DFT results

At the vdW-DF3-opt1 level, RhCoInAl [#216] shows an electronic DOS in a window of about ±0.2 eV centered on the Fermi energy of 0.643 states/eV per atom, an average band velocity magnitude at E$_{F}$ of 3.273 10⁵ m/s, a Hill-averaged shear modulus G$_{H}$ of 46.67 GPa, a Young's modulus (Voigt–Reuss–Hill average) of 128.7 GPa, a c$_{11}$ of 210.2 GPa and a c$_{12}$ of 160.8 GPa.
According to v2-sregTM, Co2Ga2Se5 [P-3m1] (at 4.5 GPa) (remark: doubtful) has an electronic DOS in a window of about ±0.2 eV centered on the Fermi energy of 0.224 states/eV per atom.
At the HSEsol level, Pt3Te2 [R32] shows an electronic DOS in a window of about ±0.2 eV centered on the Fermi energy of 0.255 states/eV per atom.
At the HSE level, Ti$_{2}$MoSe$_{2}$Te$_{4}$ [#156] (lattice fixed to that of W$_{2}$MoSe$_{2}$Te$_{4}$) shows an electronic DOS in a window of about ±0.2 eV centered on the Fermi energy of 0.263 states/eV per atom.
According to mBEEF, Ni$_{5}$Sn$_{2}$ [#123] (lattice fixed to that of Pt$_{5}$Sn$_{2}$) (remark: doubtful: the cell isn't fully relaxed) has an electronic DOS in a window of about ±0.2 eV centered on the Fermi energy of 0.687 states/eV per atom.
At the r²SCAN level, Ca2Li4Zn3Ga [P-4m2] (on the lattice of Ca2Au4Zn3Ga) (remark: doubtful) shows an electronic DOS in a window of about ±0.2 eV centered on the Fermi energy of 0.476 states/eV per atom.
According to HSE, V2MoFe [Fm-3m] has an electronic DOS in a window of about ±0.2 eV centered on the Fermi energy of 0.239 states/eV per atom, a Hill-averaged shear modulus G$_{H}$ of 127.0 GPa, a Young's modulus (Voigt–Reuss–Hill average) of 325.5 GPa, a c$_{11}$ of 494.7 GPa, a c$_{12}$ of 125.8 GPa and a c$_{44}$ of 98.48 GPa.
At the WC level, HfTe$_{2}$ [#186] (ε$_{biax}$ = -0.8% in the (0001) plane) shows an electronic DOS in a window of about ±0.2 eV centered on the Fermi energy of 0.291 states/eV per atom.